Calculated properties

When ScY<sub>6</sub>S<sub>8</sub> in Fm-3m, no. 225 is calculated with r²SCAN, the plasma energy is 4.22 eV, the root mean square (RMS) electron velocity on the Fermi surface is 6.46 ×10⁵ m/s and the resistivity–mean free path product (ρλ) is 19.3 ×10⁻¹⁶ Ω m².
When AlZn<sub>2</sub>CuIr<sub>2</sub>Zr<sub>3</sub> in Amm2, no. 38 is calculated with r²SCAN, the first-neighbor distance r(Cu–Al) is 2.47 Å, the first-neighbor distance r(Cu–Zn) is 2.50 Å, the first-neighbor distance r(Ir–Al) is 2.69 Å and the first-neighbor distance r(Zr–Ir) is 2.75 Å.
When UAg<sub>2</sub>Rb<sub>3</sub>Cl<sub>9</sub> in C2/m, no. 12 is calculated with HSE, the size of the largest magnetic moment inside any uranium atomic sphere is 1.88 μB.
When Ti2ZnC in R-3m is calculated with r²SCAN, the formation energy per atom is -0.6 eV atom⁻¹.